crystal  symmetry  case  theory  remark  result
TaAu5  C2/m, no. 12  (110) surface plane, film thickness 8.3 Å  PBEsol  -  calculated VBM–CBM gap 0.00 eV
CaLaPdAu  F-43m, no. 216  (110) surface plane, film thickness 12.7 Å  WC  -  electron work function 2.77 eV
Zr4SnSe10  C2/m, no. 12  atomically thin sheet, thickness 1 layer  HSE12s  -  IP 6.36 eV
Au2Al  -  (001) film, about 11 Å thick  WC  -  calculated VBM–CBM gap 0.00 eV
BaVS2O8  R-3, no. 148  -  HSE06  -  calculated maximum gap around the Fermi energy 4.693 eV; calculated HOMO-LUMO gap 4.693 eV; maximum spin magnetic moment on a single atom 2.484 μB
Ta2Co  I4/mcm, no. 140  (100) surface plane, film thickness 9.1 Å  SG4  -  DOS within ~0.2 eV of E_F 1.083 states/eV per atom
Al2VO5  Cmcm, no. 63  -  vdW-DF-cx  doubtful: it includes the strain energy of another functional's geometry  formation energy from the elements -2.87 eV per atom
Cs2KI3  -  (11-20) film, about 10 Å thick ({110} on the underlying cubic axes)  HSE06  -  calculated VBM–CBM gap 4.51 eV
Mg2Cd3S5  Imm2  neutral Cd vacancy (site 1 of 2), 30-atom cell, from the pure elements  PBEsol+D3(BJ)  doubtful: it includes the strain energy of another functional's geometry  formation enthalpy 4.53 eV
FrAg2CuSe2  C2/m, no. 12  neutral Fr-site vacancy, supercell size: 24 atoms, reference: pure elements  HSE06  doubtful: it includes the strain energy of another functional's geometry  formation enthalpy 3.78 eV
YbPb  P4/mmm, no. 123  (110) surface plane, film thickness 7.5 Å  PBEsol  -  specific surface energy 0.69 J/m²
Ba2SrZn  P4mm, no. 99  -  MACE-MPA-0 (machine-learned potential)  -  formation energy from the elements -0.08 eV per atom
CoPtZn2  Fm-3m, no. 225  Cu replacing Zn, 1 out of 16  vdW-DF2  doubtful: it includes the strain energy of another functional's geometry  energy of substitution 0.52 eV
D022 NbPd3  I4/mmm, no. 139  Ag replacing Pd (site 1 of 2), 1 out of 27  PBEsol  -  DOS within ~0.4 eV of E_F 0.504 states/eV per atom
Sc4TiAs5  -  (100) film, about 8 Å thick ({310} on the underlying cubic axes), with Lu for the outermost Sc  HSE12s  -  electron work function 3.85 eV
La2Zn3Ga2  C2/m, no. 12  -  LDA  -  volume 20.2 Å3/atom